DFT results

compound & space group & theory & maximum squared thickness-shear coupling factor [%] & thin-film piezo coefficient e31f (max.) [C m⁻²] & maximum energy harvesting figure of merit [GPa] \\
\hline
CuAg$_2$AsO$_4$ & P1, triclinic & DFT-r2SCAN & 7.1 & 0.80 & 5.8 \\
stannite SnFeCu$_2$S$_4$ & - & r2SCAN and PBEsol+U & 0.1 & 0.10 & 0.1 \\
Cu3TaTe2S2 & Cmm2 & DFT-r2SCAN & 1.8 & 0.16 & 0.42 \\
AgTaP$_4$O$_{13}$ & P2$_1$2$_1$2$_1$, orthorhombic & DFT-r2SCAN & 0.8 & 0.15 & 0.31 \\
In$_2$ZnSeS$_3$ & P1, triclinic & r2SCAN+rVV10 and r2SCAN & 3.3 & 0.33 & 1.2 \\
MoTiTe$_3$F & P3m1, trigonal & r2SCAN+rVV10 and HSE06 & 2.0 & 0.24 & 0.86 \\
MnCrTiP$_3$O$_{12}$ & R3c, rhombohedral & r2SCAN+U and HSE06 & 0.2 & 0.08 & 0.07 \\
InZnAsSe & R3m, rhombohedral & r2SCAN+rVV10 and r2SCAN & 0.1 & 0.07 & 0 \\
ordered Mg$_{0.8}$Cd$_{0.2}$Se & P3m1, trigonal & r2SCAN+rVV10 and r2SCAN & 6.0 & 0.42 & 2.5 \\
CuAlCl4 & Pna21 & r2SCAN+rVV10 and r2SCAN & 3.8 & 0.16 & 0.63 \\
AlHg$_2$CuS$_4$ & I$\bar{4}$, tetragonal & DFT-r2SCAN & 5.1 & 0.57 & 2.2 \\
Mo$_2$Sr$_3$N$_6$ & Imm2, orthorhombic & DFT-r2SCAN & 43.2 & 3.45 & 51.6 \\
Zn3Te2Se & Cc & r2SCAN+rVV10 and r2SCAN & 0.0 & 0.04 & 0 \\
AgYSe$_2$ & P$\bar{4}$2$_1$m, tetragonal & DFT-r2SCAN & 0.8 & 0.45 & 1.4 \\
SnAg$_2$BaSe$_2$S$_2$ & C2, monoclinic & r2SCAN+rVV10 and r2SCAN & 1.2 & 0.26 & 0.53 \\
K2Se3 & Cmc21 & r2SCAN+rVV10 and r2SCAN & 4.0 & 0.26 & 0.88 \\